| Formula | System | Functional | Remark | Result |
|---|---|---|---|---|
| bond scission of adsorbed CH3C(CH)CHC(C)CH2 that gives CH3C(C)CHC(C)CH2* and H* on ruthenium (10-15) | - | harmonic transition-state theory on rev-vdW-DF2 | this method missed its lab check on barriers | log10 of the forward rate constant in s⁻¹ (200 °C) 8.1; log10 of the forward rate constant in s⁻¹ (300 °C) 9.0; log10 of the forward rate constant in s⁻¹ (400 °C) 9.7; log10 of the backward rate constant in s⁻¹ (300 °C, per site at unit coverages) -0.7 |
| reaction Al(iPr-amd)(CH3)2* → Al(iPr-amd)(CH3)* + CH3* on Al/Co-terminated CoAl(110) | iPr-amd: N,N'-diisopropylacetamidinate | harmonic transition-state theory on optB88-vdW//rev-vdW-DF2 | the same calculation in rev-vdW-DF2 missed its lab check on barriers | log10 of the forward rate constant in s⁻¹ (200 °C) 11.2; log10 of the forward rate constant in s⁻¹ (300 °C) 11.4; log10 of the forward rate constant in s⁻¹ (400 °C) 11.6; log10 of the backward rate constant in s⁻¹ (300 °C, per site at unit coverages) 3.6; log10 of the reaction probability per collision from the gas (300 °C) 0.0 |
| the reaction Rh(cyclo[CCHCHCHCH])(C2H4)2* → Rh(C2H4)2* + cyclo[CCHCHCHCH]* on Al/Rh-terminated RhAl(110) | - | harmonic transition-state theory on RPBE//rev-vdW-DF2 | - | log10 of the forward rate constant in s⁻¹ (200 °C) 10.7; log10 of the forward rate constant in s⁻¹ (300 °C) 11.2; log10 of the forward rate constant in s⁻¹ (400 °C) 11.5; log10 of the backward rate constant in s⁻¹ (300 °C, per site at unit coverages) 8.0 |
| bond scission of adsorbed CH3C(CH)NH2 that gives CH3C(C)NH2* and H* on rhodium (111) | - | harmonic transition-state theory on RPBE//rev-vdW-DF2 | - | log10 of the forward rate constant in s⁻¹ (200 °C) 9.4; log10 of the forward rate constant in s⁻¹ (300 °C) 10.0; log10 of the forward rate constant in s⁻¹ (400 °C) 10.5; log10 of the backward rate constant in s⁻¹ (300 °C, per site at unit coverages) 8.0 |
| surface reaction Ni(CH3CH(CH3)NCHCHNC(CH3)CH3)_ads → Ni_ads + CH3CH(CH3)NCHCHNC(CH3)CH3_ads on Ni/Si-terminated NiSi(111) | - | harmonic transition-state theory on optB88-vdW//rev-vdW-DF2 | the same calculation in rev-vdW-DF2 missed its lab check on barriers; the saddle has no imaginary mode on a rigid slab; the barrier may be far too high, as the path may not begin at the reactant's lowest pose | log10 of the forward rate constant in s⁻¹ (200 °C) 6.3; log10 of the forward rate constant in s⁻¹ (300 °C) 7.4; log10 of the forward rate constant in s⁻¹ (400 °C) 8.2 |
| reaction Mo((CH3)3CN)(N(CH3)2)* → Mo((CH3)3CN)* + N(CH3)2* on Si-terminated Mo5Si3(110) | - | harmonic transition-state theory on RPBE//rev-vdW-DF2 | a ligand is bound by another atom than usual; the barrier may be too low, as DFT didn't follow the whole path | log10 of the forward rate constant in s⁻¹ (200 °C) 8.0; log10 of the forward rate constant in s⁻¹ (300 °C) 9.0; log10 of the forward rate constant in s⁻¹ (400 °C) 9.8 |
| SiCl* + * → Cl* + Si* on Cu(111), with * a surface site | - | harmonic transition-state theory on optB88-vdW//rev-vdW-DF2 | the same calculation in rev-vdW-DF2 missed its lab check on barriers | log10 of the forward rate constant in s⁻¹ (200 °C) 6.6; log10 of the forward rate constant in s⁻¹ (300 °C) 7.7; log10 of the forward rate constant in s⁻¹ (400 °C) 8.4; log10 of the backward rate constant in s⁻¹ (300 °C, per site at unit coverages) 10.1 |
| the reaction Ir(acac)* + O* → Ir(CH3C(O)CC(CH3)O)* + OH* on Ir(111) | acac: acetylacetonate | harmonic transition-state theory on r²SCAN+rVV10//rev-vdW-DF2 | the same calculation in rev-vdW-DF2 missed its lab check on barriers | log10 of the forward rate constant in s⁻¹ (200 °C, per site at unit coverages) 4.3; log10 of the forward rate constant in s⁻¹ (300 °C, per site at unit coverages) 6.0; log10 of the forward rate constant in s⁻¹ (400 °C, per site at unit coverages) 7.2; log10 of the backward rate constant in s⁻¹ (300 °C, per site at unit coverages) 6.3 |
| I transfer from adsorbed SiH2I to the Mo/Si-terminated tetragonal MoSi2(110) surface to give SiH2* and I* | - | harmonic transition-state theory on r²SCAN+rVV10//rev-vdW-DF2 | the same calculation in rev-vdW-DF2 missed its lab check on barriers | log10 of the forward rate constant in s⁻¹ (200 °C) 9.7; log10 of the forward rate constant in s⁻¹ (300 °C) 10.3; log10 of the forward rate constant in s⁻¹ (400 °C) 10.7; log10 of the backward rate constant in s⁻¹ (300 °C, per site at unit coverages) 5.8 |
| Mo(111) surface reaction step Al(CH3)3(s) + MoO2Br2(s) → Al(CH3)3Br(s) + MoO2Br(s), with (s) denoting an adsorbed surface species | - | harmonic transition-state theory on optB88-vdW//rev-vdW-DF2 | the same calculation in rev-vdW-DF2 missed its lab check on barriers; close to its periodic image, so may depend on the cell's size; a much lower path may exist; only an estimate, as no saddle converged; further bonds break past the saddle | log10 of the forward rate constant in s⁻¹ (200 °C, per site at unit coverages) -13.3; log10 of the forward rate constant in s⁻¹ (300 °C, per site at unit coverages) -8.7; log10 of the forward rate constant in s⁻¹ (400 °C, per site at unit coverages) -5.5; log10 of the backward rate constant in s⁻¹ (300 °C, per site at unit coverages) 0.7 |
| decomposition of adsorbed Ti(cyclo[CCHCHCHCH])Cl3 to adsorbed TiCl3 and adsorbed cyclo[CCHCHCHCH] on the N/Ti termination of TiN(100) | - | harmonic transition-state theory on optB88-vdW//rev-vdW-DF2 | the same calculation in rev-vdW-DF2 missed its lab check on barriers; close to its periodic image, so may depend on the cell's size | log10 of the forward rate constant in s⁻¹ (200 °C) -9.6; log10 of the forward rate constant in s⁻¹ (300 °C) -5.6; log10 of the forward rate constant in s⁻¹ (400 °C) -2.8; log10 of the backward rate constant in s⁻¹ (300 °C, per site at unit coverages) 7.4 |
| surface decomposition of TiCl2* to TiCl* + Cl* on the Si termination of TiSi2(111) in the C54 phase | - | harmonic transition-state theory on r²SCAN+rVV10//rev-vdW-DF2 | the same calculation in rev-vdW-DF2 missed its lab check on barriers | log10 of the forward rate constant in s⁻¹ (200 °C) 7.2; log10 of the forward rate constant in s⁻¹ (300 °C) 8.1; log10 of the forward rate constant in s⁻¹ (400 °C) 8.8; log10 of the backward rate constant in s⁻¹ (300 °C, per site at unit coverages) 9.7 |